Within DFT-r2SCAN, LiBi2NbO6 (R3) is found to have a formation energy of -2.00 eV atom⁻¹.

CsBeH3 (Immm) was studied in r2SCAN+rVV10, where its cell volume per atom equals 18.7 Å³ per atom.

Within DFT-r2SCAN, holmium digallide (HoGa2) (P6/mmm) is found to have an electrical resistivity due to phonon scattering at room temperature in the direction of highest conductivity, calculated with r²SCAN of 25.06 micro-ohm cm, a resistivity anisotropy ρ_max/ρ_min (r2SCAN) of 2.07, a ρph(77 K) from Ziman's formula with r2SCAN of 6.50 micro-ohm cm, a temperature coefficient of the phonon-limited resistivity at room temperature of 0.344 % per K, a τ_Drude (300 K, r2SCAN) of 6.5 fs and a plasma energy ħω_p (r2SCAN) of 4.98 eV.

sodium trihydroxozincate (NaZn(OH)3) (P4_2bc) was studied in DFT-r2SCAN, where its cell volume per atom equals 9.5 Å³ per atom.

MgPtH (P4/mmm) was studied in DFT-r2SCAN, where its intrinsic resistivity at 300 K equals 6.1 micro-ohm cm.

Within DFT-r2SCAN, K2Pb2Te3 (R3) is found to have a net magnetization of 0.00 μB/atom.

Experiment gives PbWO4 (I41/a) a density of 8.29 g/cm³ (single crystal). Within r2SCAN+rVV10, tetragonal lead tungstate is found to have a mass per unit volume of 8.52 g/cm3, an energy relative to competing phases of -74 meV/atom and a cohesive energy of 5.92 eV atom⁻¹.

Within DFT-r2SCAN, Hf3Nb3H (Pmm2) is found to have a mass per unit volume of 10.91 g/cm3, a cohesive energy of 5.87 eV atom⁻¹ and a DOS at EF of 1.105 per eV per atom.

Th2B3C2 (Cmmm) was studied in phonons alone in r2SCAN, at 300 K, where its electron mean free path λ at room temperature (r2SCAN) equals 8.7 nm.

Within DFT-HSE06, monoclinic LiYO2 is found to have an εs of 11.5.

T2-MgAl2C2 was studied in r2SCAN+rVV10, where its electron effective mass m* equals 0.38 m_e.

Within r2SCAN+rVV10, BaHgI2 (Fm-3m) is found to have a mass per unit volume of 6.57 g/cm3, an energy relative to competing phases of 96 meV/atom and a cohesive energy of 2.94 eV atom⁻¹.

Within isotropic Eliashberg theory in PBEsol, ruthenium monoboride (RuB) (P-6m2) is found to have a Tc (isotropic Migdal–Eliashberg) of 0.0 K.

Within a learned potential, on a structure that the potential relaxed and DFT didn't, LiLa4In (P4/mmm) is found to have a mean atomic volume of the structure optimised with a machine-learned potential and not with DFT of 31.01 Å³ per atom, an E_f (MLIP energy and geometry, not DFT-relaxed) of -0.177 eV atom⁻¹ and a machine-learned force field energy above the hull of competing phases (MLFF-optimised geometry, not optimised by DFT) of 59 meV/atom.

Within DFT-PBEsol, C15 Laves phase BaPt2 is found to have a logarithmic average phonon frequency ω_log of 9.8 meV and a product λ⟨ω²⟩ of EPC constant and mean square phonon frequency of 40 meV².

shandite Co3InSnS2 was studied in DFT-r2SCAN, where its formation energy equals -0.33 eV atom⁻¹.

In2(BH4)Br (R3m) was studied in DFT-r2SCAN, where its calculated minimum vertical gap between the valence and conduction bands equals 2.31 eV.

ReAl2 (I4/mmm) was studied in DFT-r2SCAN, where its formation energy equals -0.29 eV atom⁻¹.

Y3Cu4Ge4 (Immm) was studied in DFT-PBEsol, where its cell volume per atom equals 17.0 Å³ per atom.

Within DFT-r2SCAN, wurtz-stannite Cu2HgSiSe4 (remark: without LO-TO splitting) is found to have a highest phonon wavenumber at q = 0 (without LO–TO splitting) of 410 cm-1.

BaCoIO6 (P312) was studied in DFT-r2SCAN, where its high-frequency dielectric constant ε∞ equals 4.03, its wavenumber of the lowest optical phonon at the Γ point equals 93 cm-1, its ω_max(Γ) with LO–TO splitting equals 721 cm-1 and its average frequency ω_avg of the polar lattice vibrations equals 133 cm-1.

Within DFT-r2SCAN, LiYS2 (P3m1) is found to have a clamped-ion permittivity ε∞ computed with the r2SCAN functional of 4.65.

Within DFT-r2SCAN, K3BaHTe2 (I4mm) is found to have a mass per unit volume of 3.49 g/cm3, an energy relative to competing phases of 8 meV/atom and a cohesive energy of 2.86 eV atom⁻¹.

NaCd2SbTe (P3m1) was studied in DFT-HSE06, where its calculated minimum vertical gap between the valence and conduction bands equals 0.65 eV.

Y4As3Se (Pm-3m) was studied in DFT-r2SCAN, where its electrical resistivity of a square nanowire 8 nm wide at room temperature (r2SCAN) equals 41.2 micro-ohm cm and its phonon-limited mass resistivity at room temperature equals 113.0 μΩ cm g/cm³.

NaAgBi2S4 (C2) was studied in DFT-r2SCAN, where its formation energy equals -0.60 eV atom⁻¹.

CsRbNaPO4 (P2_1/m) (temperature: 300) was studied in DFT-r2SCAN, where its Γ_4ph/Γ_total of heat-carrying phonons at room temperature (r2SCAN, BTE) equals 22 % and its mean free path above which phonons carry half of the heat at room temperature (Boltzmann transport, r²SCAN) equals 9.7 nm.

Within DFT (LDA), KAu2Zn3 (P6/mmm) is found to have a net magnetization of 0.00 μB/atom.

Within r2SCAN+D4, Ag4ICl5 (C2/m) is found to have a mass per unit volume of 5.23 g/cm3.

Within DFT-r2SCAN, YZnSi (P6_3/mmc) is found to have a cell volume per atom of 19.5 Å³ per atom.

NaCaBe4As4 (Cmmm) was studied in r2SCAN+rVV10, where its smallest eigenvalue of the plasma frequency tensor equals 0.83 eV, its fraction of incident solar radiation absorbed by a flat surface equals 57 %, its Q_LSP (−ε′/ε″) at 633 nm equals 0.00, its 633 nm reflectivity equals 12 %, its T_vis (daylight, 10 nm thick film) equals 81 % and its difference in %R between polarizations (λ = 633 nm) equals 29 points.

Within r2SCAN+rVV10, AlSCl (P21/c) is found to have a formation energy of -1.51 eV atom⁻¹.